| formula | case | theory | lowest energy found relative to the nearest pair (charge -1, 4.6 Å apart) [eV] | lowest energy found relative to the nearest pair (charge -1, 4.92 Å apart) [eV] |
|---|---|---|---|---|
| baddeleyite-type hafnium dioxide | C–Nb defect pair (C_O–Nb_Hf) | DFT (r2SCAN) | 1.27 | 1.31 |